Compound & Space group & Case & Theory & Remark & Result \\
\hline
the aqueous cleavage of the Nb-O bond of NbO(OH)2-ONbO(OH)2 (a cluster model of Nb2O5) by acid hydrolysis with H3O⁺ & - & 3 further explicit waters, etchant at 1 mol/L, hydrolysis & ωB97M-V/C-PCM//B3LYP-D4 & this method missed its lab check; includes the metal's uptake of water; the metal may hold too few waters; forms with a further bridge, which can be much lower, were left out & Gibbs energy of the reactant complex relative to the separated reactants (25 °C) -48.4 kJ/mol; Gibbs energy of the transition state relative to the separated reactants (Nb-O breaks, 25 °C) -18.4 kJ/mol; Gibbs energy of the product complex relative to the separated reactants (25 °C) -16.1 kJ/mol \\
Ga3AlP4 & P-43m & interstitial Pd, an ordered alloy, in the growth that favours it most, with chemical potentials relative to the elements of -0.74 eV for Pd & r2SCAN with HSE06 band edges & a lower state may be missing; the defect may not keep this charge in a larger cell; not checked against measurements & formation energy with Fermi level at valence band top (charge +2) 2.10 eV \\
rock-salt ZrN & Fm-3m & Hf on Zr's site & PBEsol & not checked against measurements & relaxation volume -0.7 Å³; slope of the formation energy with tensile biaxial strain in the (001) plane 20 meV/%; slope of the formation energy with tensile strain under uniaxial stress along [100] 8 meV/% \\
monoclinic O$_{2}$Zr & - & zirconium-site strontium, net spin 2 μB at charge +2 and 1 μB at charge +1, in a metastable form at charge +1 & HSE06 & the same atoms are lower as another defect; such values missed their lab check & effective phonon energy (charge +2, along the +2/+1 configuration coordinate) 33 meV; relaxation energy (charge +1, from the geometry of charge +2) 1.39 eV; Huang Rhys factor (charge +1, from the geometry of charge +2) 34; effective phonon energy (charge +1, along the +2/+1 configuration coordinate) 37 meV; emission width at 0 K (electron capture at charge +2) 0.61 eV \\